Fe3Ti5O12 (iron titanium oxide) [P1] by r2SCAN+U => computed least direct gap 0.75 eV
Hg3Te2Br2 [I213] by HSE06+D3 => computed band gap 2.54 eV [measured: band gap = 2.7 eV (cubic)]
LiZnGaSe3 (lithium zinc gallium selenide) [Cm] by r2SCAN => formation energy -0.97 eV per atom
PtIrO4 (platinum iridium oxide) [I41md] by r2SCAN (remark: the magnetic order is undecided) => largest atomic moment 0.24 μB, magnetisation 0.10 T, size of the spin polarisation at Fermi level 13 %, lead of parallel spins over the best other order 0.3 meV per magnetic atom